{"formula": "Al1 Au2 Ti1", "sg": "Fm-3m", "xc": "GGA-PBEsol", "pressure coefficient of the highest zone-center phonon frequency [cm⁻¹ per GPa]": 3.73, "mode Grüneisen parameter of the highest-frequency zone-center phonon": 2.61, "pressure slope dν/dP of the highest-wavenumber Raman band [cm⁻¹ per GPa]": 1.51, "minimum Grüneisen parameter of zone-center modes above 50 cm⁻¹": 2.61, "B (hydrostatic compression) [GPa]": 157, "highest Γ-point phonon frequency without LO–TO splitting [cm⁻¹]": 224}